Simulation summary

Crystal & Symmetry & Case & Theory & Remark & Net moment [μB per atom] \\
\hline
Ti₃Co₃Si₂Ge & P6̄ & - & GGA-PBEsol & - & 0.00 \\
CrReO₄ & P4̄3m & - & MS2 & - & 0.82 \\
CoNiCu & Imm2 & - & optB88-vdW & - & 0.74 \\
VSe2 & P-3m1 & sheet, 4 layers & LDA & not the ground state & 0.00 \\